Computed values

the aqueous cleavage of the Si-O bond of Si(OH)2F-OSi(OH)3 (a cluster model of SiO2) by H3PO4 with H3O⁺, 3 further explicit waters, etchant at 1 mol/L, its parts already together, associative path; ωB97M-V/SMD//B3LYP-D4 (remark: this method missed its lab check); Gibbs energy of the product complex relative to the separated reactants (25 °C) 28.0 kJ/mol
surface decomposition of SiF₂CH₃* to SiFCH₃* + F* on the Si termination of tetragonal-phase WSi₂(112); RPBE//rev-vdW-DF2 (remark: not checked against measurements); reaction energy (each species adsorbed separately) 0.03 eV